## strontium tin oxide Sr₃SnO [P6₃/mmc, no. 194]
r²SCAN results
B0: 45 GPa